Computed values

1. Sc-V-Mn-Co compound ScVMnCo (P4mm, no. 99): DFT-PBEsol lowest q = 0 optical phonon frequency ν_opt (minus sign if imaginary) 114.3 cm⁻¹
2. GaAlN2 (Cm), neutral Ga vacancy (site 1 of 3), 36-atom cell: HSE06+D3(BJ)-ATM calculated largest gap near E_F 2.044 eV, calculated HOMO-LUMO energy gap ΔE_HL 0.795 eV, net μ_spin per cell 3 Bohr magnetons, largest single-site spin moment (m_max) 0.526 Bohr magnetons
3. Hf3TaS3Se5, Cl_{S} defect (site 3 of 3) in a sheet, 11.1% Cl: DFT (LDA) (remark: doubtful: the cells may differ in a second way, such as a distortion that only some of them made, so their differences needn't come from the stated change) electronic density of states near the Fermi level (within about 0.4 eV) 0.263 states/eV per atom
4. rhenium telluride (ReTe2) (Pa-3, no. 205): optB88-vdW (remark: doubtful: it includes the strain energy of another functional's geometry) heat of formation 0.40 eV atom⁻¹